Simulation summary

We ran r2SCAN meta-GGA on K4Mn15Se21 [C2/m] (remark: the magnetic order is undecided) and found that its site magnetic moment (max.) is 4.33 μB, its saturation magnetization is 0.86 T, its spin polarization ratio at the Fermi energy (absolute value) is 100 % and its E(lowest non-FM order) − E(FM) is 2 meV per magnetic atom.
When MnIrGa [P63/mmc] is calculated with r2SCAN meta-GGA, the site magnetic moment (max.) is 3.90 μB, the saturation magnetization is 0.00 T, the spin polarization ratio at the Fermi energy (absolute value) is 0.00 % and the E(lowest non-FM order) − E(FM) is -33 meV per magnetic atom.
We ran r2SCAN+U on V3(PO4)2 [R-3m] and found that its site magnetic moment (max.) is 2.20 μB, its saturation magnetization is 0.00 T and its E(lowest non-FM order) − E(FM) is -213 meV per magnetic atom.
When CoRuSi2 [P21] is calculated with r2SCAN meta-GGA (remark: the magnetic order is undecided), the site magnetic moment (max.) is 1.05 μB, the saturation magnetization is 0.00 T and the E(lowest non-FM order) − E(FM) is -1 meV per magnetic atom.
We ran r2SCAN meta-GGA on TiV2Tc2Co [P42/mmc] and found that its site magnetic moment (max.) is 1.43 μB, its saturation magnetization is 0.16 T, its spin polarization ratio at the Fermi energy (absolute value) is 8 % and its E(lowest non-FM order) − E(FM) is 31 meV per magnetic atom.
When CuCoO2 [C2/m] is calculated with r2SCAN meta-GGA (remark: the magnetic order is undecided), the site magnetic moment (max.) is 2.44 μB.
We ran r2SCAN meta-GGA on Sr2CoScPO3 [P4/nmm] (remark: the magnetic order is undecided) and found that its site magnetic moment (max.) is 0.67 μB, its saturation magnetization is 0.06 T, its spin polarization ratio at the Fermi energy (absolute value) is 35 % and its E(lowest non-FM order) − E(FM) is 0.0 meV per magnetic atom.
We ran r2SCAN meta-GGA on Ti2AgN [P4/nmm] (remark: the magnetic order is undecided) and found that its site magnetic moment (max.) is 0.31 μB, its saturation magnetization is 0.11 T, its spin polarization ratio at the Fermi energy (absolute value) is 5 % and its E(lowest non-FM order) − E(FM) is 8 meV per magnetic atom.
When Ni2V2O7 [P-3] is calculated with r2SCAN+rVV10 (remark: the magnetic order is undecided), the site magnetic moment (max.) is 1.57 μB, the saturation magnetization is 0.00 T and the E(lowest non-FM order) − E(FM) is -8 meV per magnetic atom.
We ran r2SCAN meta-GGA on Gd3SbO7 [Cmcm] (remark: the magnetic order is undecided) and found that its site magnetic moment (max.) is 6.88 μB, its saturation magnetization is 0.00 T and its E(lowest non-FM order) − E(FM) is -3 meV per magnetic atom.
When Co3Ge2 [R-3m] is calculated with r2SCAN meta-GGA, the site magnetic moment (max.) is 1.14 μB, the saturation magnetization is 0.00 T, the spin polarization ratio at the Fermi energy (absolute value) is 0.00 % and the E(lowest non-FM order) − E(FM) is -28 meV per magnetic atom.
When ScNbBi2 [Pmma] is calculated with r2SCAN+rVV10, the site magnetic moment (max.) is 1.17 μB, the saturation magnetization is 0.00 T, the spin polarization ratio at the Fermi energy (absolute value) is 0.00 % and the E(lowest non-FM order) − E(FM) is -20.1 meV per magnetic atom.
We ran r2SCAN+rVV10 on MgIn3As3Te [C2/m] (remark: the magnetic order is undecided) and found that its site magnetic moment (max.) is 0.16 μB, its saturation magnetization is 0.01 T and its spin polarization ratio at the Fermi energy (absolute value) is 50 %.
When La4FeGa3O12 [P-1] is calculated with r2SCAN meta-GGA, the site magnetic moment (max.) is 3.89 μB, the saturation magnetization is 0.00 T and the E(lowest non-FM order) − E(FM) is -17 meV per magnetic atom.
We ran r2SCAN meta-GGA on ScNb2O6 [P21/c] (remark: the magnetic order is undecided) and found that its site magnetic moment (max.) is 0.22 μB, its saturation magnetization is 0.10 T, its spin polarization ratio at the Fermi energy (absolute value) is 68 % and its E(lowest non-FM order) − E(FM) is 3 meV per magnetic atom.
We ran r2SCAN meta-GGA on La2GdHfO5N [Cmc21] and found that its site magnetic moment (max.) is 6.84 μB, its saturation magnetization is 0.00 T and its E(lowest non-FM order) − E(FM) is -3 meV per magnetic atom.